Simulation summary

Compound & Symmetry & Functional & C K-edge linear dichroism [Mb] & BSE depth of the lowest-energy C K-edge XAS peak below the CBM [eV] \\
\hline
carbon disulfide & Cmce & BSE on r²SCAN & 9.50 & 4.2 \\